Within DFT-PBEsol, the point defect Hf_Ac in BiAcNa₂Se₄ in P2/m (substitution level 1/4) is found to have a substitution energy of 1.99 eV.
The point defect Cu_Zn in ZnIr₂V in P4/mmm (substitution level 1/8) was studied in DFT (r2SCAN), where its substitution energy equals 0.80 eV.
The point defect Cu_Ni (site 2 of 7) in Ni₇PtGe₅Si₃ in Pm (substitution level 1/14) was studied in optB88-vdW (remark: doubtful: it includes the strain energy of another functional's geometry), where its substitution energy equals 1.01 eV.
The point defect Ba_La (6-fold site) in RuLa₃Te₂ in I4/mmm (substitution level 1/15) was studied in PET-MAD-S 1.6 (machine-learned potential), where its substitution energy equals -0.08 eV.
The point defect Pb_Bi in Bi₃Pd₃Sb in R3̄ (substitution level 1/12) was studied in DFT (r2SCAN) (remark: doubtful: it includes the strain energy of another functional's geometry), where its substitution energy equals -0.14 eV.
The point defect Ag_In in hexagonal InGdO₃ (substitution level 1/6) was studied in DFT-PBEsol, where its substitution energy equals 4.20 eV.
Within DFT (r2SCAN), the point defect Li_C in 3R graphite (C) (substitution level 1/50) (remark: doubtful: it includes the strain energy of another functional's geometry) is found to have a substitution energy of 6.54 eV.
Within DFT (r2SCAN), Te substituting for B in VB2 in P-3m1 (1 in 36) is found to have a substitution energy of 12.03 eV.
The point defect Pb_Ti in Ti₂HfN in Cmmm (substitution level 1/18) was studied in DFT (LDA) (remark: doubtful: it includes the strain energy of another functional's geometry), where its substitution energy equals 3.22 eV.
Within DFT (r2SCAN), the point defect Cl_S (site 1 of 2) in Zn₅S₂SeTe₂ in Cm (substitution level 1/6) is found to have a substitution energy of 1.68 eV.
The point defect Hg_Al in AlZr₅Sb₃ in P6₃/mcm (substitution level 1/4) was studied in DFT (LDA) (remark: doubtful: it includes the strain energy of another functional's geometry), where its substitution energy equals 0.28 eV.
Within r2SCAN+rVV10, the point defect Pt_Mg in zinc-blende MgSe (substitution level 1/27) is found to have a substitution energy of 4.74 eV.
Within DFT (r2SCAN), the point defect Sr_W in χ-Co₃W (substitution level 1/6) (remark: doubtful: it includes the strain energy of another functional's geometry) is found to have a substitution energy of 4.26 eV.
The point defect Cd_Bi in Bi₂Sn₆Pd in P31m (substitution level 1/6) was studied in hybrid DFT (HSE06) (remark: doubtful: it includes the strain energy of another functional's geometry), where its substitution energy equals -0.11 eV.
Within MACE-MPA-0 (machine-learned potential), the point defect Ag_Pt (next to 2 Al, 4 Pt, 4 Sc and 1 Si) in AlPt₄Sc₂Si in Amm2 (substitution level 1/24) is found to have a substitution energy of 1.66 eV.
The point defect Pb_Al (next to 10 Al, 1 Mo and 1 Ta) in Al₇Co₃MoTa in P1 (substitution level 1/21) was studied in DFT-PBEsol, where its substitution energy equals 1.77 eV.
The point defect As_Si (site 4 of 4) in W₃NbSi₈ in P4/mmm (substitution level 1/32) was studied in DFT (r2SCAN), where its substitution energy equals 0.28 eV.
The point defect Na_V (7-fold site) in V₅S₄ in I4/m (substitution level 1/15) was studied in r2SCAN+SOC (remark: doubtful: it includes the strain energy of another functional's geometry), where its substitution energy equals 1.42 eV.
V substituting for Ta in ZrTiTa2Si8 in C2 (1 in 6) was studied in DFT (r2SCAN), where its substitution energy equals 0.16 eV.
Within WC, In substituting for Ga (4-fold site) in Ga2Al4N3P3 in P3m1 (1 in 8) (remark: doubtful: it includes the strain energy of another functional's geometry) is found to have a substitution energy of 1.24 eV.
Pt substituting for Pd (12-fold site) in Pd5Al2 in C2/c (1 in 20) was studied in MACE-MPA-0 (machine-learned potential), where its substitution energy equals -0.12 eV.
Within DFT-PBEsol, Cl substituting for O (site 5 of 7) in BaV2P4O14 in P-1 (1 in 28) is found to have a substitution energy of 3.52 eV.
The point defect Mn_Ni in NiRu₂Sc₃ in P4/mmm (substitution level 1/4) was studied in r2SCAN+rVV10, where its substitution energy equals 0.79 eV.
Within SCAN+rVV10, the point defect In_Hf in PtHfSr₂O₆ in C2/m (substitution level 1/4) (remark: doubtful: it includes the strain energy of another functional's geometry) is found to have a substitution energy of 7.88 eV.
The point defect Fe_Cu (4-fold site) in Al₂Cu₉Sr₃ in C2/m (substitution level 1/18) was studied in DFT-PBEsol, where its substitution energy equals 0.76 eV.
Within PET-OMat-S (machine-learned potential), the point defect Re_Si in SiO₂ in P6₃22 (substitution level 1/12) (remark: doubtful: the cell's symmetry or starting geometry may have kept it from a lower structure) is found to have a substitution energy of 7.40 eV.
Within DFT-PBEsol, the point defect W_Mo (next to 4 Mo and 12 Ru) in Ru₇Mo₃Ti₃ in R3m (substitution level 1/12) is found to have a substitution energy of 0.11 eV.
Within rVV10, the point defect Ge_Si in Ni₇Si in Fm3̄m (substitution level 1/4) is found to have a substitution energy of 0.64 eV.
The point defect Mg_Ga (next to 3 As and 1 P) in AlGa₂PAs₂ in C2 (substitution level 1/12) was studied in vdW-DF2 (remark: doubtful: it includes the strain energy of another functional's geometry), where its substitution energy equals -0.10 eV.
The point defect Cl_Se (3-fold site) in laitakarite (Bi₄Se₃) in R3̄m (substitution level 1/12) was studied in HSE06+D3(BJ) (remark: doubtful: the k-mesh, or the interpolation on it, may be too coarse), where its substitution energy equals 0.13 eV.
Within DFT (r2SCAN), Re substituting for Cu in stannite Cu2ZnSiTe4 in I-42m (1 in 10) (remark: doubtful) is found to have a substitution energy of 3.89 eV.
The point defect Ga_Zn (site 1 of 2) in ZnSn₃O₄ in Amm2 (substitution level 1/4) was studied in rVV10, where its substitution energy equals 0.08 eV.